Computed values

| crystal | symmetry | theory | result |
|---|---|---|---|
| Zr$_5$ScRu$_2$Pt$_4$ | I4mm | MACE-MPA-0 (machine-learned potential) | ω$_{max}$(Γ) of the simulation cell 218.6 1/cm; mixing enthalpy with respect to P4/mmm Sc$_3$RuPt$_2$ and P4/mmm Zr$_3$RuPt$_2$ -6.003 meV atom⁻¹ |
| Pt$_3$VSe$_2$Te$_6$ | P3m1 | r²SCAN+SOC | electronic DOS in a window of about ±0.4 eV centered on the Fermi energy 0.495 states/eV per atom; highest spin moment of any atom 1.701 Bohr magnetons; maximum absolute local orbital moment 0.009 Bohr magnetons |
| In2Al3As3Sb2 | Imm2 | vdW-DF-cx | reciprocal of the direction-averaged inverse hole effective mass 0.114 m0 |
| Bi$_4$PdRh | P2/m | HSEsol | calculated E$_{gap}$ 0.0 eV |